First-principles data

* trigonal PbZn3SSe3 in P3m1: r2SCAN meta-GGA directionally averaged hole effective mass (harmonic mean) 0.451 mₑ
* rhombohedral CdAs2PbO6 in R3: r2SCAN meta-GGA (remark: doubtful) directionally averaged hole effective mass (harmonic mean) 5.154 mₑ
* monoclinic MgCu2SiSeTe3 in Cm: mBEEF directionally averaged hole effective mass (harmonic mean) 0.350 mₑ
* tetragonal CsAgTe in P4/nmm: DFT (PBEsol) directionally averaged hole effective mass (harmonic mean) 0.470 mₑ
* trigonal InSnGaF6 in P3: DFT-LDA directionally averaged hole effective mass (harmonic mean) 2.019 mₑ
* rhombohedral NaLuP2O6 in R3: DFT (PBEsol) directionally averaged hole effective mass (harmonic mean) 2.554 mₑ, arithmetic mean of the Voigt and Reuss shear moduli 14.98 GPa, isotropic Young's modulus in the Voigt–Reuss–Hill (VRH) scheme 38.34 GPa, C11 79.26 GPa, C12 26.41 GPa
* monoclinic CsLi2Cl2I in P2_1/m: HSE06 hybrid DFT (remark: doubtful) directionally averaged hole effective mass (harmonic mean) 2.946 mₑ
* orthorhombic Na2ZnSiS2Se2 in Fmm2: r2SCAN meta-GGA (remark: doubtful) directionally averaged hole effective mass (harmonic mean) 0.947 mₑ
* triclinic ZnAlGaSe3Te in P1: DFT-LDA directionally averaged hole effective mass (harmonic mean) 0.270 mₑ, mixing energy relative to ZnAl2Se3Te and ZnGa2Se3Te in the P1 structure 0.972 meV per atom
* Sc2SnSi3O11 in P1: rVV10 (remark: doubtful) directionally averaged hole effective mass (harmonic mean) 5.162 mₑ
* triclinic Ba2Sr2Ti2Se5S3 in P1: DFT-LDA (remark: doubtful) directionally averaged hole effective mass (harmonic mean) 1.242 mₑ
* monoclinic Tl2SnZn2Te4 in C2/m: PBEsol+U (remark: doubtful: the gap is so narrow that the bands may be inverted) directionally averaged hole effective mass (harmonic mean) 0.286 mₑ
* monoclinic ZnN6 in C2: MS1 directionally averaged hole effective mass (harmonic mean) 1.735 mₑ
* tetragonal Na2TlTaSe4 in I-42m: r2SCAN+D3(BJ)-ATM directionally averaged hole effective mass (harmonic mean) 0.703 mₑ
* rhombohedral LiAgTa2O6 in R3: HSE06 hybrid DFT (remark: doubtful) directionally averaged hole effective mass (harmonic mean) 1.685 mₑ
* rhombohedral Mg2Cd5Se2Te5 in R3m: r2SCAN meta-GGA directionally averaged hole effective mass (harmonic mean) 0.310 mₑ
* tetragonal ZnHfN2 in I-42d: WC (remark: doubtful) directionally averaged hole effective mass (harmonic mean) 1.374 mₑ
* triclinic HfS2Cl2 in P-1: DFT-LDA (remark: doubtful) directionally averaged hole effective mass (harmonic mean) 2.263 mₑ
* RbLi2InBr5Cl in P1: DFT (PBEsol) (remark: doubtful) directionally averaged hole effective mass (harmonic mean) 1.345 mₑ
* triclinic Hg3As2Cl2 in P-1: r2SCAN+D3(BJ) directionally averaged hole effective mass (harmonic mean) 0.296 mₑ
* cubic MgZrIrGa in F-43m: DFT (PBEsol) directionally averaged hole effective mass (harmonic mean) 0.538 mₑ, arithmetic mean of the Voigt and Reuss shear moduli 52.78 GPa, isotropic Young's modulus in the Voigt–Reuss–Hill (VRH) scheme 141.9 GPa, C11 177.7 GPa, C12 138.4 GPa
* monoclinic Sr6Te5Se in C2/m: HSE06 hybrid DFT directionally averaged hole effective mass (harmonic mean) 0.373 mₑ
* monoclinic Cs4Rb2OTe2 in C2/m: r2SCAN+D3(BJ)-ATM (remark: doubtful) directionally averaged hole effective mass (harmonic mean) 3.834 mₑ
* cubic Al4SbAs3 in P-43m: revTPSS directionally averaged hole effective mass (harmonic mean) 0.224 mₑ, mixing energy relative to AlAs and AlSb in the F-43m structure 29.07 meV per atom